With PBEsol (partly with r2SCAN force constants) + T-matrix, we obtain for La on In's site in ZnInGaO4 (R3m) (ordered model, neutral) (remark: not checked against measurements; the real, disordered material conducts heat much less well) a lowest resonant phonon-scattering frequency (sharp or broad, from the scattering phase shifts) of 1.8 THz.
With RPBE at r2SCAN's lattice, we obtain for fluorine at an interstitial site paired with a germanium-on-gallium substitution in gallium nitride (charge state 0, Cs symmetry) (remark: further local modes may be missing) a bond length F-Ge (at the defect) of 1.968 Å.
Calculations on vacancy-assisted zirconium migration in titanium monosilicide (Pnma, No. 62) (Ti-site substitution plus Ti vacancy, b < c < a cell convention) with RPBE on r2SCAN geometries (remark: the same calculation in r2SCAN missed its lab check) yield an activation energy of diffusion at a fixed vacancy concentration of 3.20 eV.
With rev-vdW-DF2, we obtain for HCOOH* → COOH* + H* on acac-precovered Ru(0001) (2.5 acac/nm²) (1.59 nm² cell, acac: acetylacetonate) (remark: this method missed its lab check on clean surfaces' barriers; the saddle is mainly another motion than the bond's breaking; the clean surface's cell may differ in width) an energy of the transition state less that on the clean surface, both relative to the gas of 0.16 eV.
With rev-vdW-DF2, we obtain for the reaction Ni(Me-amd)2* + H* → Ni(Me-amd)* + HMe-amd* on Al-terminated NiAl(100) (HMe-amd: N,N'-dimethylacetamidine, Me-amd: N,N'-dimethylacetamidinate) (remark: this method puts whole depositions too far uphill) a reaction energy (each species adsorbed separately) of -0.66 eV.
With HSE06+D3(BJ)//r2SCAN+rVV10, we obtain for an isolated Ir adatom on the bare Si–O–Si-reconstructed α-quartz SiO2(0001) slab (remark: the same calculation in r2SCAN+rVV10 missed its lab check on metal adatoms) an adsorption energy from the free atom (negative if bound) of -0.760 eV.
Calculations on interstitial Fe in zinc-blende CdS (F-43m) (in the growth that favours it most, with chemical potentials relative to the elements of 0 eV for Fe) with r2SCAN with HSE06 band edges (remark: a lower state may be missing; not checked against measurements) yield a formation energy with Fermi level at valence band top (charge +2) of -1.22 eV, a formation energy with Fermi level at valence band top (charge +1) of 0.27 eV and a formation energy with Fermi level in mid gap of 0.89 eV.
Calculations on the etch step (*C)3Si• + HF(g) → (*C)3SiF + H(g) (the dangling bond taking F from HF) on hydrogen-terminated 4H-SiC(0001) with one Si-H bond per top-layer Si atom (0.98 nm² slab model) with transition-state theory on RPBE//r2SCAN+rVV10 (remark: r2SCAN+rVV10 missed its lab check on barriers; a lower path may exist; on the hexagonally stacked one of this polytype's two terraces; semilocal DFT tends to lower or remove radicals' barriers) yield a log10 of the rate of crossing the barrier in s⁻¹ (from the gas at 1 Torr, per free site, 25 °C) of -12.9, a log10 of the rate of crossing the barrier in s⁻¹ (from the gas at 1 Torr, per free site, 250 °C) of -5.8 and a log10 of the rate of crossing the barrier in s⁻¹ (from the gas at 1 Torr, per free site, 600 °C) of -2.0.
Calculations on the sulfur–vacancy pair moving on the arsenic sublattice in gallium arsenide (path: the lowest for long-range travel, charge -2) with HSE06 (remark: a rival form or path lies close; the same calculation in r2SCAN missed its lab check) yield a lowest principal value of the saddle's elastic dipole less the ground state's orientation average (positive if it expands the crystal) of -22.5 eV, a middle principal value of the saddle's elastic dipole less the ground state's orientation average (positive if it expands the crystal) of 1.6 eV and a highest principal value of the saddle's elastic dipole less the ground state's orientation average (positive if it expands the crystal) of 5.5 eV.
With r2SCAN+rVV10, we obtain for one Pb atom on free-standing pristine monolayer InSe (at the transition state for passing through) a deformation energy of the sheet of 4.42 eV.
With r2SCAN+rVV10//rev-vdW-DF2, we obtain for N2H4* decomposition to 2 NH2* on the acetylacetonate-covered Mo(110) surface (2.3 ligands/nm²) (1.75 nm² cell, acac: acetylacetonate) (remark: the same calculation in rev-vdW-DF2 missed its lab check on clean surfaces' barriers; the layer has a lower arrangement that the search missed; any barrier to entering the layer is left out) an energy of the transition state relative to the gas-phase reactant of -1.33 eV.
Calculations on O-substituted 3C-SiC (F-43m) at a doping level of 3.0×10²¹ atoms/cm³ (6.25% of Si lattice positions) (periodically arranged neutral dopants, cell fixed to the undoped r2SCAN one, site point group mm2, spin-orbit interaction omitted) with LAK on r2SCAN geometries (remark: not checked against measurements) yield a shift on doping of the lowest level into which the valence band edge splits (majority spin) of -0.256 eV, a spectral weight of the lowest level into which the valence band edge splits (majority spin) of 29 %, a shift on doping of the second-lowest level into which the valence band edge splits (majority spin) of 0.016 eV, a spectral weight of the second-lowest level into which the valence band edge splits (majority spin) of 30 %, a shift on doping of the third-lowest level into which the valence band edge splits (majority spin) of 0.104 eV and a spectral weight of the third-lowest level into which the valence band edge splits (majority spin) of 17 %.
With r2SCAN on HSE06 geometries, we obtain for a titanium-on-gallium substitution in gallium phosphide (charge -1, spin 1, about Td symmetry, nucleus: P with 3 Ga at 2.33 Å and 1 Ti at 2.45 Å, 2.45 Å from the atom with the most spin, mean of 4 alike) a net spin on the atom (in its Voronoi cell) of 0.027 electrons.
With rev-vdW-DF2, we obtain for solid Al2(C8H18As)2(Et)4 (C8H18As has SMILES CC(C)(C)[As-]C(C)(C)C) (hypothetical molecular crystal isostructural with its indium counterpart, space group P2/c, 2 formula units per primitive cell) a density of 1.250 g/cm³ and a lattice constant along the unique axis of 11.557 Å.
Calculations on InP:B (F-43m, [B] = 1.2×10²¹ cm⁻³, 6.25% of the In sublattice) (ordered neutral dopants, r2SCAN+rVV10 lattice parameters of the pristine host, spin-orbit coupling neglected) with LAK on r2SCAN geometries (remark: not checked against measurements) yield a number of free carriers per dopant in the host's bands of 0.00.
With HSE06 ΔSCF on r2SCAN+rVV10 geometries, we obtain for a surface Hf atom (bonded to 6 O, and to S of the adsorbate; 1.3 Å below the adsorbate-free surface's top heavy atom) beside reacted MeSH (split into CH3S (on Hf) and H (on O)) on bare monoclinic-phase HfO2 (-111) substrate (θ = 0.76 nm⁻²) (remark: its lab check passed, but had no case like this; its calibration, in a metal, may not carry over; other products may be lower; less sure for a transition metal in a compound) a core-level Hf 4f7/2 binding energy (from the vacuum level of the adsorbate-free surface, calibrated to one measured line) of 21.42 eV.
Calculations on a surface Zr atom (bonded to 6 O, and to Cl of the adsorbate; 1.3 Å below the adsorbate-free surface's top heavy atom) beside intact adsorbed AlMe2Cl on bare monoclinic-phase ZrO2 (-111) substrate (θ = 0.75 nm⁻²) with r2SCAN on r2SCAN+rVV10 geometries yield a Bader charge of Zr (ground state) of 2.63 e and a Bader charge of Zr (with the core hole, counting its charge) of 2.66 e.
With r2SCAN+rVV10 with HSE06 band edges, we obtain for vanadium (V, which isn't a vacancy) on Ge's site in α-GeSe (Pnma) (with the pure elements as reservoirs) (remark: not checked against measurements) a formation energy with Fermi level in mid gap of -0.65 eV and a most stable charge with Fermi level in mid gap of 0.00 e.
With rev-vdW-DF2, we obtain for the reaction cyclo[CCCHCH(O)CH]* → CHCCCHCHO* on Rh(100) a C-C distance in the transition state (breaking bond) of 2.27 Å, a magnitude of the transition state's imaginary frequency (rigid slab) of 396 cm-1, a net Bader charge on the adsorbate in the transition state of -0.72 e and a zero-point correction to the forward barrier of -0.11 eV.
With HSE06 on r2SCAN geometries, we obtain for an O atom (bonded to 1 In and 2 Ga; 3.22 Å from the defect) at an O vacancy (charge 0; the missing O was bonded to 2 Ga and 1 Zn; nearest metals Ga at 0.9 Å, Ga at 2.0 Å, Zn at 2.2 Å, Zn at 2.9 Å and Ga at 3.2 Å) in amorphous In-Ga-Zn oxide (In:Ga:Zn = 2:3:1) (remark: such values missed their lab check; a learned potential made the glass; includes a lasting rearrangement of the glass) a quadrupole coupling C_Q of ¹⁷O of 5.48 MHz.
Calculations on a zero-bias MIM junction of FE Hf0.5Zr0.5O2(111) (Pca2_1) with Re(0001) on both sides (6 cation planes thick, ordered alloy, hcp Re strained to fit the film, abrupt single-domain model, polarization counted from cubic fluorite, at the interface that the polarization points toward) with r2SCAN+rVV10 (remark: not checked against measurements) yield a distance from the film's outermost cations to the electrode's first plane of 2.89 Å, a buckling of the electrode's first plane of 0.33 Å, a Bader charge of the nearer half of the electrode of -0.58 e/nm², a mean Bader charge of the film's outermost O of -1.29 e and a greatest height of the film's O beyond its outermost cations of 0.76 Å.
With ωB97X-D3(BJ), we obtain for the reactant complex of the gas-phase ligand exchange Hf(N(CH3)2)4 + AlH(CH3)2 → HfH(N(CH3)2)3 + Al(N(CH3)2)(CH3)2 (singlet) a Al-N distance (bond that the reaction forms) of 1.95 Å and a Al-N Mayer bond order (bond that the reaction forms) of 0.53.
With RPBE//r2SCAN+rVV10, we obtain for the ligand transfer F* + GeCl4 → Cl* + GeFCl3, which hands Cl to a top Sc atom (originally bonded to 5 F) on (100) ScF3 at the fivefold site (A = 1.62 nm² per surface cell) (remark: r2SCAN+rVV10 missed its lab check on barriers) an activation barrier (from the adsorbed state) of 0.05 eV, a transition-state energy (relative to the separated reactants) of 0.93 eV, a reverse barrier (from the adsorbed products) of 0.25 eV and an overall barrier (largest rise from any state to a later one, desorption included) of 0.93 eV.
Calculations on the gas-phase dissociative ionization e⁻ + MnCp(OH) → Mn(OH) + Cp⁺ + 2 e⁻ with CCSD(T)//ωB97X-D3(BJ) (remark: not checked against measurements) yield a thermochemical threshold energy at 0 K of 11.78 eV.
With r2SCAN with HSE06 band edges, we obtain for a gold-on-titanium substitution in cubic strontium titanate (remark: a charge may not be stable; such peaks were too low in GaN) an emission peak if radiative (hole capture at charge 0) of 0.92 eV.
With r2SCAN+rVV10//rev-vdW-DF2, we obtain for the reaction TiCpCl3(g) + 15 AlH(CH3)2(g) → Al3Ti(s) + AlCp(g) + 10 Al(CH3)3(g) + AlCl3(g) + 15/2 H2(g) (remark: this method missed its lab check, putting depositions too far uphill) an electronic reaction energy of -6.28 eV, a reaction free energy with each gas at 1 bar (200 °C) of -6.62 eV, a reaction free energy with each gas at 1 bar (300 °C) of -6.74 eV and a reaction free energy with each gas at 1 bar (400 °C) of -6.86 eV.
Calculations on Pd on Nb's site in NbC (Fm-3m) (rich limits set by the pure elements or spontaneous vacancies, ignoring other compounds) with optB86b-vdW on r2SCAN geometries (remark: not checked against measurements) yield a solution energy (Nb-rich, Pd from bulk Pd) of 3.40 eV and a solution energy (C-rich, Pd from bulk Pd) of 3.27 eV.
Calculations on ZrO2 (polar orthorhombic, No. 29) doped with Ca and Ta on 6.25% and 12.5% of the cation sites respectively (stress-free, Zr26Ta4Ca2O64 SQS supercell, one configuration) with r2SCAN (remark: not checked against measurements) yield a Hill bulk modulus of 191 GPa and a Hill shear modulus of 96 GPa.
Calculations on C substituting for an outer N atom in free-standing monolayer MoSi2N4 with HSE06 (remark: a shallow level, mostly set by the cell's size; depends on the cell's size; such values missed their lab check) yield a transition level above valence band (0/-1) of 0.46 eV, a transition level below conduction band (0/-1) of 1.83 eV and a transition level relative to the vacuum level (0/-1) of -5.34 eV.
Calculations on a tantalum-on-aluminum substitution in α-alumina (charge state 0, 2 unpaired spins, defect concentration 1e20 cm⁻³, isotropic average) with PBEsol (partly with r2SCAN force constants) + T-matrix and Boltzmann transport (remark: the same calculation in r2SCAN missed its lab check; leaves out scattering by the defect's spin or reorientation; may not be converged in the phonon mesh; sensitive to a small gap between the defect's levels) yield a reduction of the lattice thermal conductivity at 300 K of 37 % and an added thermal resistivity at 300 K of 16 m K/kW.
Calculations on the etch reaction LaCl3(s) + Hdmae(g) → LaCl2(dmae)(g) + HCl(g) (dmae = 2-dimethylaminoethoxide) of crystalline LaCl3 (P63/m) with ωB97M-V//r2SCAN+rVV10 (remark: only r2SCAN+rVV10 has a lab check's verdict) yield an overall reaction energy per atom removed of 3.40 eV.
With r2SCAN molecular dynamics, we obtain for the recoil ejection of Cl from the surface of tungsten (110) (clean starting surface, added chlorine coverage 14.2 nm⁻²) (single trajectory, topmost Cl bonded to 1 surface W atom and given 4.749 eV of kinetic energy along the outward normal, 0.85 nm² supercell, T = 0 K) a rise of the Cl (at 10.28 fs) of 0.51 Å, a rise of the Cl (at 22.55 fs) of 1.04 Å, a rise of the Cl (at 37.29 fs) of 1.55 Å, a rise of the Cl (at 55.07 fs) of 2.05 Å, a rise of the Cl (at 75.74 fs) of 2.52 Å and a rise of the Cl (at 102.5 fs) of 3.05 Å.